Simulation summary

Compound, Symmetry, Theory, N(E) within ~0.4 eV of E_F [states/eV per atom], Maximum site-projected spin moment [Bohr magnetons]
Co2 Fe1 Ge1, Pm3̄m, DFT-r2SCAN, 0.268, 3.168